{"formula": "monoclinic Co₇Ge₂PdSi₂", "sg": "Pm", "case": "neutral Si on the Ge site (Si_{Ge}) (site 1 of 2), calculated in a cell of 24 atoms", "xc": "DFT-PBEsol", "DOS near EF (about ±0.4 eV) [states/eV per atom]": 0.965, "spin polarization near EF [%]": -15.70, "net μ_spin per cell [Bohr magnetons]": 5.151, "largest atomic spin magnetic moment [Bohr magnetons]": 0.576}
{"formula": "monoclinic SSe₇TaW₃", "sg": "Cm", "case": "neutral W vacancy (V_{W}) (next to 2 S and 4 Se), calculated in a cell of 24 atoms", "xc": "optB88-vdW", "remark": "doubtful: the average over energy may be far from the value at the Fermi level itself, and can even change the other way", "DOS near EF (about ±0.4 eV) [states/eV per atom]": 0.432}
{"formula": "rhombohedral As₃Se₂", "sg": "R3̄m", "case": "neutral As vacancy (V_{As}) (3-fold site), calculated in a cell of 35 atoms", "xc": "MS0", "DOS near EF (about ±0.4 eV) [states/eV per atom]": 0.347}
{"formula": "CrTi2Ge2", "sg": "P4/mbm", "xc": "DFT (r2SCAN)", "DOS near EF (about ±0.4 eV) [states/eV per atom]": 0.509}